rock-salt SnTe, Ge_Sn, substitution level 1/16 by MACE-MPA-0 (machine-learned potential) (remark: doubtful: the cells may differ in a second way, such as a distortion that only some of them made, so their differences needn't come from the stated change) -> substitution energy 0.44 eV